{"compound": "amorphous 10:1:1 indium-gallium-zinc oxide", "system": "O atom (neighbours In at 2.16 Å (which has 5 O), In at 2.16 Å (6 O), In at 2.19 Å (5 O), In at 2.29 Å (5 O)), quenched, defect-free, sample ID 3, 1 eV broadening applied, energy calibrant: measured ZnO peak", "method": "LAK with a full core hole on r2SCAN geometries", "remark": "such values missed their lab check; a learned potential made the glass", "onset of the O K-edge absorption (where the cross-section reaches 0.25 Mb) [eV]": 531.70, "centroid of the O K-edge absorption (over 528 to 548 eV) [eV]": 538.01, "peak energy of the O K-edge absorption (1st of 2 peaks) [eV]": 533.4, "peak energy of the O K-edge absorption (2nd of 2 peaks) [eV]": 536.1}
{"compound": "gaseous SiH2(NMe2)2", "system": "name: bis(dimethylamino)silane", "method": "r2SCAN-D4//ωB97X-D3(BJ)", "remark": "not checked against measurements", "vertical ionization energy [eV]": 7.65, "adiabatic ionization energy [eV]": 7.18}
{"compound": "amorphous SiO₂ with 4.1×10¹⁴ OH/cm²", "system": "reaction [C7H17NO2Si]H* + Hf(NMe2)4 → [C7H17NO2Si]Hf(NMe2)3* + HNMe2 (Hf(NMe2)4 = tetrakis(dimethylamido)hafnium) at a full inhibitor layer of (3-aminopropyl)triethoxysilane (bound by APTES + H* → SiC7H18NO2* + C2H6O; 1.4 per nm²), 1.45 nm² supercell, gas pressure 10 Pa", "method": "transition-state theory on rev-vdW-DF2//r2SCAN+rVV10", "remark": "not checked against measurements; a higher saddle may lie on the way; one patch of a glass that a learned potential made; the slab has a lower form; with estimated vibrations", "log10 of the net rate per site in s⁻¹, ignoring competing reactions (150 °C)": -0.1, "log10 of the net rate per site in s⁻¹, ignoring competing reactions (250 °C)": -0.6, "log10 of the net rate per site in s⁻¹, ignoring competing reactions (350 °C)": -0.9}
{"compound": "diamond cubic Si", "space_group": "Fd-3m", "system": "Tl on Si's site, in the growth that favours it most, with chemical potentials relative to the elements of 0 eV for Tl and 0 eV for Si", "method": "r2SCAN with HSE06 band edges", "remark": "not checked against measurements", "formation energy with Fermi level at valence band top (charge 0) [eV]": 2.45, "formation energy with Fermi level at valence band top (charge -1) [eV]": 2.74, "formation energy with Fermi level in mid gap [eV]": 2.17}
{"compound": "gas-phase electron–InFCl₂ collision process yielding the InCl₂⁺ fragment ion, a neutral F atom and 2 free electrons", "method": "ωB97M-V//ωB97X-D3(BJ)", "remark": "not checked against measurements", "thermochemical threshold energy at 0 K [eV]": 12.58}
{"compound": "anatase TiO₂", "system": "O-site F adjacent to Ti-site Al (F_O–Al_Ti), lowest-energy structure taken separately for each charge", "method": "DD-r2SCAN", "remark": "not checked against measurements", "relaxation volume (charge 0) [Å³]": -2.7, "slope of the formation energy with tensile biaxial strain in the (001) plane (charge 0) [meV/%]": 24, "slope of the formation energy with tensile strain under uniaxial stress along [100] (charge 0, minimum over orientations) [meV/%]": 5, "slope of the formation energy with tensile strain under uniaxial stress along [100] (charge 0, maximum over orientations) [meV/%]": 14}
{"compound": "otherwise H-covered 4H-SiC(0001) with bilayer steps", "system": "reaction SiHCl3(g) → SiCl3* + H* (dissociative adsorption) at two neighbouring atoms of a step's edge (bare C and bare C), 2.62 nm² cell", "method": "r2SCAN+rVV10", "zero-point correction to the adsorption energy before reaction [eV]": 0.01, "zero-point correction to the reaction energy (from the separated reactants to the product) [eV]": 0.13}
{"compound": "Cl2 adsorbed on W(110), with half a layer of O in threefold hollows (2×1)", "system": "coverage 0.88 per nm², reacted: split into 2 × Cl (on W), 1 Cl-Cl bond opened", "method": "rev-vdW-DF2", "remark": "not checked against measurements", "reactive adsorption energy from the gas (negative if exothermic) [eV]": -4.89}
{"compound": "amorphous InGaZnO4 of low density (5.53 g/cm³)", "system": "In atom (neighbours O at 2.11, 2.15, 2.18, 2.21, 2.21 and 2.24 Å; nearest metal Ga at 2.94 Å; 4.65 Å from the defect) at an O vacancy (charge +1; the missing O was bonded to 2 Ga and 3 Zn; nearest metals Ga at 1.6 Å, Zn at 2.3 Å, Zn at 2.4 Å, Ga at 2.4 Å and Zn at 2.4 Å)", "method": "r2SCAN meta-GGA", "remark": "not checked against measurements; a learned potential made the glass; this method's Ga and In couplings were 30 to 70% too small in two measured radicals; the isotropic part lacks core polarization; this form is never the stable one in HSE06", "isotropic ¹¹⁵In hyperfine coupling [MHz]": 96.2, "principal ¹¹⁵In hyperfine value (smallest in size) [MHz]": 94.2, "principal ¹¹⁵In hyperfine value (middle in size) [MHz]": 94.6, "principal ¹¹⁵In hyperfine value (largest in size) [MHz]": 99.9}
{"compound": "amorphous MoO3 with 4.1 OH per nm² (a model of molybdenum's native oxide)", "system": "reaction butanal → butanal* (bound by its C and its O), 1.46 nm² cell, gas at 10 Pa", "method": "transition-state theory on optB88-vdW//r2SCAN+rVV10", "remark": "r2SCAN+rVV10 missed its lab check on sticking probabilities; a lower path may exist; one patch of a glass that a learned potential made; with estimated vibrations", "log10 of the rate constant of the reaction from the adsorbed state in s⁻¹ (250 °C)": 0.4}
{"compound": "Lu₂Pt", "space_group": "Pnma", "system": "geometry optimized at the r²SCAN level, axis convention b < a < c", "method": "LAK", "ballistic conductance per area (across the (111) plane) [×10¹⁵ S/m²]": 0.355}
{"compound": "SrAu₂Si₂", "space_group": "I4/mmm", "system": "structure optimized with r2SCAN", "method": "r2SCAN + SOC + Boltzmann transport with a constant relaxation time", "remark": "the same calculation in r2SCAN missed its lab check on Hall coefficients for a constant mean free path", "ordinary weak-field Hall coefficient at 295 K (negative if electron-like) (field along a) [×10⁻¹⁰ m³/C]": 0.750, "ordinary weak-field Hall coefficient at 295 K (negative if electron-like) (field along c) [×10⁻¹⁰ m³/C]": -0.797, "ordinary weak-field Hall coefficient at 295 K (negative if electron-like) (averaged over directions) [×10⁻¹⁰ m³/C]": 0.235}
{"compound": "Hf(NEt2)4 adsorbed on TiN(111), with a full layer of O in the places of the next N, and H on one O in three", "system": "coverage 0.62 per nm², intact", "method": "r2SCAN+rVV10", "remark": "an idealized termination; at best metastable, as a reacted form is lower in r2SCAN+rVV10", "net Bader charge on the adsorbate [e]": 0.13, "work function change on adsorption [eV]": -0.36}
{"compound": "alpha-Al₂O₃", "system": "H interstitial adjacent to O-site C (Hᵢ–C_O), charge +1, atom: C with 1 H at 1.08 Å, 1 O at 1.71 Å and 4 Al at 1.99 to 2.22 Å, part of the defect", "method": "r2SCAN ΔSCF", "remark": "such values missed their lab check; less sure, as charge may have moved towards the hole", "core-level C 1s binding-energy shift (relative to C on Al's site at charge +1) [eV]": -7.12, "final-state (screening) part of the C 1s shift (relative to C on Al's site at charge +1) [eV]": -0.33}
{"compound": "Pt", "space_group": "Fm-3m", "system": "free-standing 0.69 nm thick (110) film, 5 atomic layers", "method": "DFT (PBEsol)", "relaxed interlayer spacing (layers 1 and 2 from the top) [Å]": 1.159, "relaxed interlayer spacing (layers 2 and 3 from the top) [Å]": 1.470, "relaxed interlayer spacing (layers 3 and 4 from the top) [Å]": 1.470}
{"compound": "polar orthorhombic (Pca21) HfO2 with Y on 6.25% of the cation sites and compensating vacancies on 1.56% of the O sites", "system": "stress-free, one quasi-random Hf30Y2O63 cell, lowest unconstrained path found for polarization reversal in 32 formula units", "method": "HSE06 on r2SCAN+rVV10 geometries", "remark": "not checked against measurements", "switching barrier [meV per formula unit]": 61.5}
{"compound": "L12 Al₃Zr", "method": "DFT (PBEsol)", "lattice constant a [Å]": 4.072, "observed": "a = 4.05 Å (L12 (Cu3Au type), metastable phase)"}
{"compound": "gas-phase abstraction Ir(MeCp)(chd) + O → Ir(cyclo[C(CH2)CHCHCHCH])(chd) + OH", "system": "chd: 1,3-cyclohexadiene", "method": "ωB97X-D3(BJ)", "reaction entropy at 298 K and 1 bar [J/(mol K)]": 23.9, "zero-point contribution to the reaction enthalpy [kJ/mol]": -14.1}
{"compound": "AbA-BcB-AbA-stacked MoSe₂/WSe₂/MoSe₂ heterotrilayer", "system": "bottom-up stacking notation, uppercase anions, strained into a commensurate 1×1 cell", "method": "rev-vdW-DF2", "remark": "not checked against measurements", "spacing between the facing atomic planes of layers 1 and 2 (from the bottom) [Å]": 3.172, "spacing between the facing atomic planes of layers 2 and 3 (from the bottom) [Å]": 3.172}
{"compound": "monoclinic HfO₂(001) hydroxylated to 7.6 bridged OH groups/nm²", "system": "N atom (in C6H17HfN2O; bonded to 2 C and Hf; one of 2 alike) of the adsorbed product of the step O-Hf(NEtMe)3* + H2O → O-Hf(NEtMe)2(OH)* + HNEtMe (earlier: Hf(NEtMe)4 binds at O-H and loses NEtMe as HNEtMe), areal coverage of 0.95 per square nanometer", "method": "r2SCAN ΔSCF on r2SCAN+rVV10 geometries", "remark": "not checked against measurements; the product may have lower forms", "core-level N 1s binding-energy shift (relative to N bonded to 2 C and Hf in gaseous Hf(NEtMe)4) [eV]": -0.50, "initial-state part of the N 1s shift (relative to N bonded to 2 C and Hf in gaseous Hf(NEtMe)4) [eV]": 0.28, "final-state (screening) part of the N 1s shift (relative to N bonded to 2 C and Hf in gaseous Hf(NEtMe)4) [eV]": -0.78}
{"compound": "O-vacancy defect in a sandwich of W(110), amorphous Al₂O₃ and W(110)", "system": "3-fold Al-coordinated site in a-Al₂O₃, 8.4 Å from the electrode's outermost plane at interface 2, 8.8×10¹³ cm⁻²", "method": "HSE06 hybrid DFT", "remark": "one site in one model; includes a wider rearrangement of the stack; a lone defect's would differ; not checked against measurements", "formation energy at the electrode's Fermi level (against O2 molecules) [eV]": 6.34, "scavenging energy to move this site's O into the electrode (negative if favourable) (between the electrode's inner atoms) [eV]": 7.05, "energy to move this site's O to the nearer interface (negative if favourable) [eV]": 2.26}
{"compound": "CdS", "space_group": "P6₃mc", "system": "I1 stacking fault on (0001), normal strain of −3% across the plane (negative = compressive), σ_⊥ held at the resulting value and its work included, one per 49 Å in a periodic cell", "method": "r2SCAN meta-GGA", "remark": "not checked against measurements", "theoretical band gap without the fault [eV]": 1.724}
{"compound": "free pair of neutral niobium and lutetium atoms", "system": "screened-to-unscreened ratio of the internuclear potential, for the lowest state found", "method": "scalar-relativistic r2SCAN", "remark": "not checked against measurements", "screening function (1.4 Å apart)": 0.00103, "screening function (1.5 Å apart)": 0.000657, "screening function (1.6 Å apart)": 0.000399, "screening function (1.8 Å apart)": 0.000115, "screening function (2 Å apart)": -1.47e-05, "screening function (2.2 Å apart)": -7.22e-05}
{"compound": "fluorinated monoclinic HfO₂(1̄11) surface at a F coverage of 18.3 nm⁻²", "system": "top Hf atom (originally bonded to already come out onto the surface, 6.3 Å from its site, and has 6 F) carrying 1 py (py = pyridine), reconstructed surface, 1.31 nm² cell", "method": "r2SCAN+rVV10", "remark": "the surface has many rebuilt forms, and lower ones may exist; the surface is metastable, as it has a lower form", "Bader charge of the Hf atom [e]": 2.83, "total Bader charge of the ligands [e]": 0.19, "outward displacement of the Hf atom [Å]": -1.00, "length of the Hf atom's shortest bond to the surface [Å]": 2.06, "number of the Hf atom's remaining bonds to the surface": 4}